Simulation summary

Task: estimate the HISS result for a substitutional Mo impurity at the Ge site in tetragonal Zr$_3$GeO$_8$ in I-42m (1 of 4 replaced) (remark: doubtful: differences from other cells or methods may come from unequal k-meshes, smearings or other settings).
Answer: largest spin moment on one atom 1.218 μB

Q: What does GGA-PBEsol give for tetragonal CaCoNiSi$_2$ in I-4m2?
A: The volume is 14.6 Å³/atom.